DFT results

r²SCAN+rVV10 predicts that orthorhombic Cr2OSeI2 (No. 25) (using the Cr2OSI2 cell parameters) has a mean distance to the closest neighbouring atom of 2.378 Å and an average Se-site bond length (4 nearest neighbors) of 2.315 Å.
r²SCAN gives orthorhombic WO3 (No. 63) (+3.6% [001] uniaxial strain, lateral dimensions fixed) a mean distance to the closest neighbouring atom of 1.833 Å, a shortest bond length from W to its first coordination sphere of 1.793 Å and a longest W–neighbour distance in the first coordination sphere of 2.094 Å.
GGA-PBEsol predicts that BiCoO3 (R3c) (+2% biaxial strain in the (0001) plane, other dimensions held) has a mean distance to the closest neighbouring atom of 2.034 Å, a shortest bond length from Co to its first coordination sphere of 1.953 Å and a longest Co–neighbour distance in the first coordination sphere of 1.983 Å.
GGA-PBEsol gives monoclinic Sc5In2N7 (No. 12) (+1.6% equibiaxial strain in (010), other strain components zero) a mean distance to the closest neighbouring atom of 2.252 Å, a shortest bond length from Sc to its first coordination sphere of 2.221 Å and a longest Sc–neighbour distance in the first coordination sphere of 2.307 Å.
DFT-LDA predicts that monoclinic Ta2O5 (No. 8) (+2.25% shear deformation between [001] and [010]) has a mean distance to the closest neighbouring atom of 1.931 Å, a shortest bond length from Ta to its first coordination sphere of 1.856 Å and a longest Ta–neighbour distance in the first coordination sphere of 2.277 Å.
PBE+D3(BJ) predicts that AgScOSe (Pmm2) (on the lattice of AgAlOSe) has a mean distance to the closest neighbouring atom of 2.266 Å and an average Sc-site bond length (2 nearest neighbors) of 1.864 Å.
r²SCAN gives trigonal Ga6P5As (No. 156) (+4.5% shear deformation between [0001] and [1-100]) a mean distance to the closest neighbouring atom of 2.362 Å, a shortest bond length from Ga to its first coordination sphere of 2.355 Å and a longest Ga–neighbour distance in the first coordination sphere of 2.454 Å.
GGA-PBE predicts that an ultrathin sheet of HfZrS2Se2 (isotropic in-plane strain of -0.75%) has a mean distance to the closest neighbouring atom of 2.599 Å, a vertical height h between the lowest and highest atoms of 3.263 Å, a shortest bond length from Zr to its first coordination sphere of 2.573 Å and a longest Zr–neighbour distance in the first coordination sphere of 2.700 Å.
GGA-PBEsol predicts that tetragonal SnSi3 (No. 115) (+5.4% shear deformation between [100] and [001]) has a mean distance to the closest neighbouring atom of 2.415 Å, a shortest bond length from Si to its first coordination sphere of 2.366 Å and a longest Si–neighbour distance in the first coordination sphere of 2.584 Å.
r²SCAN gives rhombohedral SnSi13 (No. 146) (using the GeSi13 cell parameters) a mean distance to the closest neighbouring atom of 2.342 Å and an average Sn-site bond length (4 nearest neighbors) of 2.538 Å.
GGA-PBEsol gives Ge2NPO (Cc) (+3.6% biaxial strain in the (001) plane, other dimensions held) a mean distance to the closest neighbouring atom of 1.914 Å, a shortest bond length from P to its first coordination sphere of 2.298 Å and a longest P–neighbour distance in the first coordination sphere of 2.325 Å.
GGA-PBEsol predicts that tetragonal SrPdO2 (No. 123) (+2% equibiaxial strain in (100), other strain components zero) has a mean distance to the closest neighbouring atom of 2.192 Å, a shortest bond length from O to its first coordination sphere of 2.022 Å and a longest O–neighbour distance in the first coordination sphere of 2.062 Å.
DFT-LDA gives an ultrathin sheet of TaS2 (isotropic in-plane strain of +0.8%) a mean distance to the closest neighbouring atom of 2.452 Å, a vertical height h between the lowest and highest atoms of 3.037 Å, a shortest bond length from Ta to its first coordination sphere of 2.452 Å and a longest Ta–neighbour distance in the first coordination sphere of 2.452 Å.
r²SCAN predicts that Hf6CN3 (Pm) (+1.5% biaxial strain in the (100) plane, other dimensions held) has a mean distance to the closest neighbouring atom of 2.270 Å, a shortest bond length from Hf to its first coordination sphere of 2.262 Å and a longest Hf–neighbour distance in the first coordination sphere of 2.321 Å.
GGA-PBEsol predicts that monoclinic AlInGa2O6 (No. 8) (using the ScInGa2O6 cell parameters) has a mean distance to the closest neighbouring atom of 1.921 Å and an average Al-site bond length (6 nearest neighbors) of 2.011 Å.
r²SCAN gives monoclinic Na3LiNb4O12 (No. 5) (+1.5% equibiaxial strain in (001), other strain components zero) a mean distance to the closest neighbouring atom of 1.981 Å, a shortest bond length from O to its first coordination sphere of 1.876 Å and a longest O–neighbour distance in the first coordination sphere of 2.286 Å.
r²SCAN predicts that MgScS2I (I-4m2) (+1.5% biaxial strain in the (001) plane, other dimensions held) has a mean distance to the closest neighbouring atom of 2.584 Å, a shortest bond length from S to its first coordination sphere of 2.455 Å and a longest S–neighbour distance in the first coordination sphere of 2.492 Å.
GGA-PBEsol predicts that orthorhombic Cs2Pb2Cl5Br (No. 65) (+3% shear deformation between [010] and [100]) has a mean distance to the closest neighbouring atom of 2.980 Å, a shortest bond length from Cl to its first coordination sphere of 2.809 Å and a longest Cl–neighbour distance in the first coordination sphere of 2.836 Å.
GGA-PBE predicts that tetragonal KSbO2S (No. 99) (+2.25% shear deformation between [001] and [110]) has a mean distance to the closest neighbouring atom of 2.241 Å, a shortest bond length from K to its first coordination sphere of 2.773 Å and a longest K–neighbour distance in the first coordination sphere of 2.809 Å.
GGA-PBEsol gives Co3Pt2Cu3 (P4mm) (+3.6% shear strain between [001] and [110]) a mean distance to the closest neighbouring atom of 2.495 Å, a shortest bond length from Co to its first coordination sphere of 2.421 Å and a longest Co–neighbour distance in the first coordination sphere of 2.719 Å.
GGA-PBE predicts that trigonal GaVC2 (No. 156) (-2.25% [0001] uniaxial strain, lateral dimensions fixed) has a mean distance to the closest neighbouring atom of 1.908 Å, a shortest bond length from C to its first coordination sphere of 1.821 Å and a longest C–neighbour distance in the first coordination sphere of 2.109 Å.
GGA-PBE gives monoclinic Cu2H2OS (No. 6) (+1.6% equibiaxial strain in (001), other strain components zero) a mean distance to the closest neighbouring atom of 1.493 Å, a shortest bond length from Cu to its first coordination sphere of 2.014 Å and a longest Cu–neighbour distance in the first coordination sphere of 2.355 Å.
GGA-PBEsol gives LiIr (P-6m2) (+2.25% shear strain between [0001] and [11-20]) a mean distance to the closest neighbouring atom of 2.638 Å, a shortest bond length from Ir to its first coordination sphere of 2.638 Å and a longest Ir–neighbour distance in the first coordination sphere of 2.686 Å.
GGA-PBE gives tetragonal PtPd (No. 141) (+3.6% shear deformation between [001] and [110]) a mean distance to the closest neighbouring atom of 2.749 Å, a shortest bond length from Pt to its first coordination sphere of 2.747 Å and a longest Pt–neighbour distance in the first coordination sphere of 2.825 Å.
GGA-PBE predicts that Pb5STe4 (I4/mmm) (+2.25% shear strain between [001] and [100]) has a mean distance to the closest neighbouring atom of 3.151 Å, a shortest bond length from S to its first coordination sphere of 2.980 Å and a longest S–neighbour distance in the first coordination sphere of 3.241 Å.
GGA-PBE predicts that tetragonal InAlSb2 (No. 115) (-2.25% equibiaxial strain in (001), other strain components zero) has a mean distance to the closest neighbouring atom of 2.707 Å, a shortest bond length from Al to its first coordination sphere of 2.674 Å and a longest Al–neighbour distance in the first coordination sphere of 2.674 Å.
GGA-PBEsol gives BaSrTi2O6 (Cm) (+2% biaxial strain in the (001) plane, other dimensions held) a mean distance to the closest neighbouring atom of 2.042 Å, a shortest bond length from Sr to its first coordination sphere of 2.630 Å and a longest Sr–neighbour distance in the first coordination sphere of 3.060 Å.
GGA-PBE predicts that rhombohedral InGaNAs (No. 160) (+4.5% shear deformation between [0001] and [1-100]) has a mean distance to the closest neighbouring atom of 2.155 Å, a shortest bond length from N to its first coordination sphere of 1.963 Å and a longest N–neighbour distance in the first coordination sphere of 1.963 Å.
PBE+D3(BJ) predicts that monoclinic WMo2S6 (No. 8) (+3% equibiaxial strain in (001), other strain components zero) has a mean distance to the closest neighbouring atom of 2.422 Å, a shortest bond length from W to its first coordination sphere of 2.420 Å and a longest W–neighbour distance in the first coordination sphere of 2.422 Å.
GGA-PBE predicts that tetragonal Mo5Si3 (No. 140) (using the Mo5Ge3 cell parameters) has a mean distance to the closest neighbouring atom of 2.572 Å and an average Si-site bond length (10 nearest neighbors) of 2.689 Å.
GGA-PBEsol gives orthorhombic GeSi2O6 (No. 21) (+2.4% equibiaxial strain in (001), other strain components zero) a mean distance to the closest neighbouring atom of 1.647 Å, a shortest bond length from Si to its first coordination sphere of 1.634 Å and a longest Si–neighbour distance in the first coordination sphere of 1.635 Å.
GGA-PBE gives BaPtGe (P213) (on the lattice of BaPtSi) a mean distance to the closest neighbouring atom of 2.696 Å and an average Ge-site bond length (3 nearest neighbors) of 2.426 Å.